First-principles data

At the r²SCAN level, SnWO4 (P2_1/c) shows a ⟨q_Bader⟩(Sn) of 1.58 e, a ⟨q_Bader⟩(W) of 3.06 e and a ⟨q_Bader⟩(O) of -1.16 e. According to r²SCAN+rVV10, Fr2PdTe2 (Immm) has a ⟨q_Bader⟩(Fr) of 0.74 e, a ⟨q_Bader⟩(Pd) of -0.22 e and a ⟨q_Bader⟩(Te) of -0.63 e. At the r²SCAN level, Au2InBi (Pmmn) shows a ⟨q_Bader⟩(Au) of -0.62 e, a ⟨q_Bader⟩(In) of 0.78 e and a ⟨q_Bader⟩(Bi) of 0.46 e. At the r²SCAN level, Sr6Zn2In (Immm) shows a ⟨q_Bader⟩(Sr) of 1.07 e, a ⟨q_Bader⟩(Zn) of -1.80 e and a ⟨q_Bader⟩(In) of -2.55 e. According to r²SCAN, Co4Ir3 (I4/mmm) has a ⟨q_Bader⟩(Co) of 0.26 e and a ⟨q_Bader⟩(Ir) of -0.35 e. According to r²SCAN, Lu5Pb3 (P6_3/mcm) has a ⟨q_Bader⟩(Lu) of 1.27 e and a ⟨q_Bader⟩(Pb) of -2.11 e. According to r²SCAN, CaCm2H8 (Immm) has a ⟨q_Bader⟩(Ca) of 1.49 e, an average Bader charge of Cm of 1.75 e and a ⟨q_Bader⟩(H) of -0.62 e. At the r²SCAN level, Ag6Al5 (P1) shows a ⟨q_Bader⟩(Ag) of -0.64 e and a ⟨q_Bader⟩(Al) of 0.77 e. According to r²SCAN+U, PbCuTe2O7 (Pbcm) has a ⟨q_Bader⟩(Pb) of 1.51 e, a ⟨q_Bader⟩(Cu) of 1.26 e, a ⟨q_Bader⟩(Te) of 2.88 e and a ⟨q_Bader⟩(O) of -1.22 e. According to r²SCAN+rVV10, KTeI3 (P1) has a ⟨q_Bader⟩(K) of 0.85 e, a ⟨q_Bader⟩(Te) of 0.42 e and a ⟨q_Bader⟩(I) of -0.42 e. At the r²SCAN level, La2Mg12Ga7 (P-3) shows a ⟨q_Bader⟩(La) of 1.39 e, a ⟨q_Bader⟩(Mg) of 1.42 e and a ⟨q_Bader⟩(Ga) of -2.84 e. According to r²SCAN, Sc4GeSbSe2 (P2/m) has a ⟨q_Bader⟩(Sc) of 1.61 e, a ⟨q_Bader⟩(Ge) of -1.91 e, a ⟨q_Bader⟩(Sb) of -1.62 e and a ⟨q_Bader⟩(Se) of -1.46 e. At the r²SCAN level, CsCoC4O4 (I-4) shows a ⟨q_Bader⟩(Cs) of 0.93 e, a ⟨q_Bader⟩(Co) of 0.59 e, a ⟨q_Bader⟩(C) of 0.88 e and a ⟨q_Bader⟩(O) of -1.26 e. At the r²SCAN level, NiInIO6 (P4_2nm) shows a ⟨q_Bader⟩(Ni) of 1.39 e, a ⟨q_Bader⟩(In) of 2.07 e, a ⟨q_Bader⟩(I) of 3.63 e and a ⟨q_Bader⟩(O) of -1.18 e. At the r²SCAN level, UCoSiC (P4/nmm) shows a ⟨q_Bader⟩(U) of 1.89 e, a ⟨q_Bader⟩(Co) of -0.69 e, a ⟨q_Bader⟩(Si) of 0.87 e and a ⟨q_Bader⟩(C) of -2.06 e. According to r²SCAN, Ti7SiN8 (Fm-3m) has a ⟨q_Bader⟩(Ti) of 1.79 e, a ⟨q_Bader⟩(Si) of 3.10 e and a ⟨q_Bader⟩(N) of -1.95 e. At the r²SCAN+U level, SrNiCoF6 (P-31c) shows a ⟨q_Bader⟩(Sr) of 1.75 e, a ⟨q_Bader⟩(Ni) of 1.49 e, a ⟨q_Bader⟩(Co) of 1.54 e and a ⟨q_Bader⟩(F) of -0.80 e. At the r²SCAN level, La4GaSiN (Cmcm) shows a ⟨q_Bader⟩(La) of 1.41 e, a ⟨q_Bader⟩(Ga) of -1.83 e, a ⟨q_Bader⟩(Si) of -2.02 e and a ⟨q_Bader⟩(N) of -1.79 e. According to r²SCAN, CaRhIrSn2 (P4/nmm) has a ⟨q_Bader⟩(Ca) of 1.47 e, a ⟨q_Bader⟩(Rh) of -0.81 e, a ⟨q_Bader⟩(Ir) of -1.56 e and a ⟨q_Bader⟩(Sn) of 0.45 e. According to r²SCAN, Rh3SnB (I4/mcm) has a ⟨q_Bader⟩(Rh) of -0.31 e, a ⟨q_Bader⟩(Sn) of 0.86 e and a ⟨q_Bader⟩(B) of 0.06 e. According to r²SCAN, LuYN2 (R-3m) has a ⟨q_Bader⟩(Lu) of 1.95 e, a ⟨q_Bader⟩(Y) of 1.96 e and a ⟨q_Bader⟩(N) of -1.95 e. At the r²SCAN level, Rb3HfF7 (Cm) shows a ⟨q_Bader⟩(Rb) of 0.92 e, a ⟨q_Bader⟩(Hf) of 2.91 e and a ⟨q_Bader⟩(F) of -0.81 e. According to r²SCAN+rVV10, SrY2Se4 (Pnma) has a ⟨q_Bader⟩(Sr) of 1.54 e, a ⟨q_Bader⟩(Y) of 1.97 e and a ⟨q_Bader⟩(Se) of -1.37 e. At the r²SCAN level, LiHoGe (P-62m) shows a ⟨q_Bader⟩(Li) of 0.84 e, a ⟨q_Bader⟩(Ho) of 1.49 e and a ⟨q_Bader⟩(Ge) of -2.33 e. According to r²SCAN, BaAg2ZnGa (Imm2) has a ⟨q_Bader⟩(Ba) of 1.28 e, a ⟨q_Bader⟩(Ag) of -0.46 e, a ⟨q_Bader⟩(Zn) of -0.16 e and a ⟨q_Bader⟩(Ga) of -0.21 e. At the r²SCAN+U level, MgMnV2O6 (Cm) shows a ⟨q_Bader⟩(Mg) of 1.76 e, a ⟨q_Bader⟩(Mn) of 1.55 e, a ⟨q_Bader⟩(V) of 2.13 e and a ⟨q_Bader⟩(O) of -1.26 e. According to r²SCAN+rVV10, C5H11NO (Fdd2) has a ⟨q_Bader⟩(C) of 0.25 e, a ⟨q_Bader⟩(H) of 0.10 e, a ⟨q_Bader⟩(O) of -1.21 e and a ⟨q_Bader⟩(N) of -1.12 e. According to r²SCAN+rVV10, YbPo (Fm-3m) has a ⟨q_Bader⟩(Yb) of 1.39 e and a ⟨q_Bader⟩(Po) of -1.39 e. According to r²SCAN, Y2GeWO8 (I-4) has a ⟨q_Bader⟩(Y) of 2.32 e, a ⟨q_Bader⟩(Ge) of 2.46 e, a ⟨q_Bader⟩(W) of 3.06 e and a ⟨q_Bader⟩(O) of -1.27 e. At the r²SCAN+U level, PbLaCoSbO6 (Pc) shows a ⟨q_Bader⟩(Pb) of 1.41 e, a ⟨q_Bader⟩(La) of 2.19 e, a ⟨q_Bader⟩(Co) of 1.44 e, a ⟨q_Bader⟩(Sb) of 3.02 e and a ⟨q_Bader⟩(O) of -1.34 e. According to r²SCAN, La2Ir3ZnSn4 (P-4m2) has a ⟨q_Bader⟩(La) of 1.62 e, a ⟨q_Bader⟩(Ir) of -1.48 e, a ⟨q_Bader⟩(Zn) of 0.03 e and a ⟨q_Bader⟩(Sn) of 0.29 e. According to r²SCAN, Y5Ru2In2 (Cmce) has a ⟨q_Bader⟩(Y) of 1.47 e, a ⟨q_Bader⟩(Ru) of -2.24 e and a ⟨q_Bader⟩(In) of -1.42 e.